1. Cd$_2$SeTe (space group R3m): mBJ theoretical width of the largest electronic gap close to E$_F$ 1.341 eV, theoretical HOMO-LUMO energy gap ΔE$_{HL}$ 1.341 eV
2. beta-cristobalite silica (space group I$\bar{4}$2d), point defect Ag$_\text{Si}$, 1 in every 8 substituted: HSE06@PBE theoretical width of the largest electronic gap close to E$_F$ 4.465 eV, theoretical HOMO-LUMO energy gap ΔE$_{HL}$ 1.578 eV, total magnetic moment per cell 3 μ_B, maximum spin magnetic moment on a single atom 0.827 μ_B; vs measured: undoped SiO2 (amorphous, fused silica): band gap 9.0 eV (298 K)
3. rocksalt zirconium nitride, neutral point defect V$_\text{N}$, 32-atom supercell, N-rich conditions: optB86b-vdW (remark: doubtful: it includes the strain energy of another functional's geometry) formation enthalpy 3.68 eV
4. PbBr2 (space group P42/mnm), (100) surface, 17.6 Å film: PBE CBM depth below vacuum 3.94 eV
5. Mg4Cd4S4TeSe3 (space group Imm2): PBEsol mean interatomic distance between tellurium and its 4 nearest neighbouring atoms 2.720 Å
6. Al$_2$NiTa(100) surface (space group I$\bar{4}$m2), film thickness 7.5 Å: revPBE (remark: doubtful: it includes the strain energy of another functional's geometry) γ$_{surf}$ 1.92 J/m^2
7. RuIr2NiAl4 (space group R-3m): PBEsol lattice constant a 4.189 Å, unit-cell edge length c 20.45 Å
8. NiSi (nickel monosilicide) (space group Pmmn), (010) facet, film thickness 8.2 Å: r2SCAN density of states N(E) averaged over approximately E$_F$ ± 0.2 eV 0.268 states/eV per atom